Computed values

With r2SCAN + spin-orbit coupling, we obtain for Ca$_2$SiF$_8$ in C2/m, No. 12 a spin-orbit-induced spin splitting in the valence band of 0.00 meV, a valence-band spin-splitting coefficient α of 0.00 eV Å, a conduction-band spin splitting Δ$_c$ of 0.00 meV and a spin-splitting strength α in the conduction band of 0.00 eV Å.
With r2SCAN + spin-orbit coupling, we obtain for HgNiF$_6$ in R$\bar{3}$, No. 148 a spin-orbit-induced spin splitting in the valence band of 0.00 meV, a valence-band spin-splitting coefficient α of 0.00 eV Å, a conduction-band spin splitting Δ$_c$ of 0.00 meV and a spin-splitting strength α in the conduction band of 0.00 eV Å.
With r2SCAN + spin-orbit coupling, we obtain for LiCaAlH$_6$ in P$\bar{3}$1c, No. 163 a spin-orbit-induced spin splitting in the valence band of 0.00 meV, a valence-band spin-splitting coefficient α of 0.00 eV Å, a conduction-band spin splitting Δ$_c$ of 0.00 meV and a spin-splitting strength α in the conduction band of 0.00 eV Å.
With r2SCAN + spin-orbit coupling, we obtain for BiMg$_2$RhO$_6$ in R3, No. 146 a spin-orbit-induced spin splitting in the valence band of 69 meV, a conduction-band spin splitting Δ$_c$ of 0.00 meV and a spin-splitting strength α in the conduction band of 0.14 eV Å.
With r2SCAN + spin-orbit coupling, we obtain for K$_6$PbF$_8$ in R$\bar{3}$, No. 148 a spin-orbit-induced spin splitting in the valence band of 0.00 meV, a valence-band spin-splitting coefficient α of 0.00 eV Å, a conduction-band spin splitting Δ$_c$ of 0.00 meV and a spin-splitting strength α in the conduction band of 0.00 eV Å.
With r2SCAN + spin-orbit coupling, we obtain for Ba3Pb2(BO3)3Br in C2221 a spin-orbit-induced spin splitting in the valence band of 0.00 meV, a valence-band spin-splitting coefficient α of 0.07 eV Å, a conduction-band spin splitting Δ$_c$ of 240 meV and a spin-splitting strength α in the conduction band of 0.70 eV Å.
Calculations on W$_{11}$MoO$_{36}$ in Pmmm, No. 47 with r2SCAN + spin-orbit coupling yield a spin-orbit-induced spin splitting in the valence band of 0.00 meV, a valence-band spin-splitting coefficient α of 0.00 eV Å, a conduction-band spin splitting Δ$_c$ of 0.00 meV and a spin-splitting strength α in the conduction band of 0.00 eV Å.
Calculations on Cs$_2$HF in R$\bar{3}$m, No. 166 with r2SCAN + spin-orbit coupling yield a spin-orbit-induced spin splitting in the valence band of 0.00 meV, a valence-band spin-splitting coefficient α of 0.00 eV Å, a conduction-band spin splitting Δ$_c$ of 0.00 meV and a spin-splitting strength α in the conduction band of 0.00 eV Å.
Calculations on Rb6SnCl8 in R-3 with r2SCAN + spin-orbit coupling yield a spin-orbit-induced spin splitting in the valence band of 0.00 meV, a valence-band spin-splitting coefficient α of 0.00 eV Å, a conduction-band spin splitting Δ$_c$ of 0.00 meV and a spin-splitting strength α in the conduction band of 0.00 eV Å.
Calculations on CsNa2Ca2F7 in I4/mmm with r2SCAN + spin-orbit coupling yield a spin-orbit-induced spin splitting in the valence band of 0.00 meV, a valence-band spin-splitting coefficient α of 0.00 eV Å, a conduction-band spin splitting Δ$_c$ of 0.00 meV and a spin-splitting strength α in the conduction band of 0.00 eV Å.
With r2SCAN + spin-orbit coupling, we obtain for cubic tin tungstate a spin-orbit-induced spin splitting in the valence band of 42 meV, a valence-band spin-splitting coefficient α of 0.23 eV Å, a conduction-band spin splitting Δ$_c$ of 93 meV and a spin-splitting strength α in the conduction band of 0.35 eV Å.
With r2SCAN + spin-orbit coupling, we obtain for FrSbTeO6 in Imma a spin-orbit-induced spin splitting in the valence band of 0.00 meV, a valence-band spin-splitting coefficient α of 0.00 eV Å, a conduction-band spin splitting Δ$_c$ of 0.00 meV and a spin-splitting strength α in the conduction band of 0.00 eV Å.
Calculations on AgGaIBr$_3$ in P1, No. 1 with r2SCAN + spin-orbit coupling yield a spin-orbit-induced spin splitting in the valence band of 0.00 meV, a valence-band spin-splitting coefficient α of 0.09 eV Å, a conduction-band spin splitting Δ$_c$ of 0.00 meV and a spin-splitting strength α in the conduction band of 0.17 eV Å.
Calculations on Sr2AlGeAs in P21/m with r2SCAN + spin-orbit coupling yield a spin-orbit-induced spin splitting in the valence band of 0.00 meV, a valence-band spin-splitting coefficient α of 0.00 eV Å, a conduction-band spin splitting Δ$_c$ of 0.00 meV and a spin-splitting strength α in the conduction band of 0.00 eV Å.
Calculations on Cs2TeI2Cl4 in I4/mmm with r2SCAN + spin-orbit coupling yield a spin-orbit-induced spin splitting in the valence band of 0.00 meV, a valence-band spin-splitting coefficient α of 0.00 eV Å, a conduction-band spin splitting Δ$_c$ of 0.00 meV and a spin-splitting strength α in the conduction band of 0.00 eV Å.
Calculations on Ti(NO3)4 in P21/c with r2SCAN + spin-orbit coupling yield a spin-orbit-induced spin splitting in the valence band of 0.00 meV, a valence-band spin-splitting coefficient α of 0.00 eV Å, a conduction-band spin splitting Δ$_c$ of 0.00 meV and a spin-splitting strength α in the conduction band of 0.00 eV Å.
Calculations on CsPbTaO$_4$ in P2$_1$/m, No. 11 with r2SCAN + spin-orbit coupling yield a spin-orbit-induced spin splitting in the valence band of 0.00 meV, a valence-band spin-splitting coefficient α of 0.00 eV Å, a conduction-band spin splitting Δ$_c$ of 0.00 meV and a spin-splitting strength α in the conduction band of 0.00 eV Å.
With r2SCAN + spin-orbit coupling, we obtain for Ba$_3$Ag$_2$Te$_4$ in C2/m, No. 12 a spin-orbit-induced spin splitting in the valence band of 0.00 meV, a valence-band spin-splitting coefficient α of 0.00 eV Å, a conduction-band spin splitting Δ$_c$ of 0.00 meV and a spin-splitting strength α in the conduction band of 0.00 eV Å.
Calculations on Tl$_2$UO$_2$F$_4$ in C2/m, No. 12 with r2SCAN + spin-orbit coupling yield a spin-orbit-induced spin splitting in the valence band of 0.00 meV, a valence-band spin-splitting coefficient α of 0.00 eV Å, a conduction-band spin splitting Δ$_c$ of 0.00 meV and a spin-splitting strength α in the conduction band of 0.00 eV Å.
With r2SCAN + spin-orbit coupling, we obtain for Sr$_2$Bi$_2$O$_5$ in Ima2, No. 46 a spin-orbit-induced spin splitting in the valence band of 56 meV, a valence-band spin-splitting coefficient α of 0.78 eV Å, a conduction-band spin splitting Δ$_c$ of 150 meV and a spin-splitting strength α in the conduction band of 1.1 eV Å.
Calculations on calcium sulfate in I4$_1$/a, No. 88 with r2SCAN + spin-orbit coupling yield a spin-orbit-induced spin splitting in the valence band of 0.00 meV, a valence-band spin-splitting coefficient α of 0.00 eV Å, a conduction-band spin splitting Δ$_c$ of 0.00 meV and a spin-splitting strength α in the conduction band of 0.00 eV Å.
Calculations on BiZnVO$_5$ in P2$_1$/c, No. 14 with r2SCAN + spin-orbit coupling yield a spin-orbit-induced spin splitting in the valence band of 0.00 meV, a valence-band spin-splitting coefficient α of 0.00 eV Å, a conduction-band spin splitting Δ$_c$ of 0.00 meV and a spin-splitting strength α in the conduction band of 0.00 eV Å.
Calculations on RbNaAgSb in P21/m with r2SCAN + spin-orbit coupling yield a spin-orbit-induced spin splitting in the valence band of 0.00 meV, a valence-band spin-splitting coefficient α of 0.00 eV Å, a conduction-band spin splitting Δ$_c$ of 0.00 meV and a spin-splitting strength α in the conduction band of 0.00 eV Å.
With r2SCAN + spin-orbit coupling, we obtain for RbHg$_5$Br$_{11}$ in C2/m, No. 12 a spin-orbit-induced spin splitting in the valence band of 0.00 meV, a valence-band spin-splitting coefficient α of 0.00 eV Å, a conduction-band spin splitting Δ$_c$ of 0.00 meV and a spin-splitting strength α in the conduction band of 0.00 eV Å.